Calculations on W(CH3)2F4 + Al(CH3)3 → W(CH3)3F3 + Al(CH3)2F (gas-phase ligand exchange) with ωB97X-D3(BJ) yield a W-C distance (new bond, first product) of 2.13 angstrom, a Mayer's bond order for the new tungsten-carbon bond in the first-listed product of 1.05, a Hirshfeld charge of W in the first product of 0.80 e, a newly formed Al–F bond distance in product 2 of 1.67 angstrom, a Mayer bond order of the second product's new aluminum–fluorine bond of 1.06 and a Hirshfeld atomic charge of Al in the second reaction product of 0.65 e. Calculations on the gas-phase ligand exchange WO2(CH3)Cl + Al(CH3)3 → WO2(CH3)2 + Al(CH3)2Cl with ωB97X-D3(BJ) yield a W-C distance (new bond, first product) of 2.11 angstrom, a Mayer's bond order for the new tungsten-carbon bond in the first-listed product of 1.04, a Hirshfeld charge of W in the first product of 0.80 e, a newly formed Al–Cl bond distance in product 2 of 2.11 angstrom, a Mayer bond order of the second product's new aluminum–chlorine bond of 1.14 and a Hirshfeld atomic charge of Al in the second reaction product of 0.58 e. Calculations on W(CH3)6 + GeH4 → WH(CH3)5 + GeH3CH3 (gas-phase ligand exchange) with ωB97X-D3(BJ) yield a bond length r(W–C) (reactant 1, reacting bond) of 2.13 angstrom, a Mayer bond order of the reacting W-C bond in the first reactant of 1.09, a q(W) (Hirshfeld, reactant 1) of 0.64 e, a second reactant's reacting Ge–H bond length of 1.53 angstrom, a Mayer bond order of the second reactant's reacting germanium–hydrogen bond of 0.96 and a q(Ge) (Hirshfeld, second reactant) of 0.24 e.